At the GGA-PBEsol level, Be3Zn2SeTe4 (R3m, rhombohedral) (uniaxial [11-20] strain of -2.25%, laterally clamped) shows an energy relative to the unstrained cell of 4.121 meV/atom and a uniaxial stress, positive in tension of -2.579 GPa. At the LDA level, Ag2LaZn3 (P6/mmm, hexagonal) shows a formation energy of -0.29 eV/atom. At the r²SCAN level, Sc4Ga3N7 (Immm, orthorhombic) (in the Sc4In3N7 lattice) shows a calculated band gap of 1.51 eV. According to HSEsol, SnSiGe3 (C2/m) has a calculated band gap of 0.55 eV.